First-principles data

Task: estimate the r2SCAN result for ScVTa2O8 (P2, No. 3) (under biaxial strain of +3% in the (001) plane, other dimensions fixed).
Answer: highest spin magnetic moment among all atomic sites 1.853 Bohr magnetons and average in-plane stress (tensile positive) 12.39 GPa

Q: What does TASK give for Sr2ReCdO6 (Fm-3m, No. 225)?
A: The highest spin magnetic moment among all atomic sites is 0.916 Bohr magnetons.

Task: estimate the PBEsol result for chromium diarsenide (Pnn2, No. 34) (5 GPa).
Answer: highest spin magnetic moment among all atomic sites 1.939 Bohr magnetons

Task: estimate the LDA result for CsCrAs2S7 (C2, No. 5) (remark: not the ground state).
Answer: highest spin magnetic moment among all atomic sites 2.873 Bohr magnetons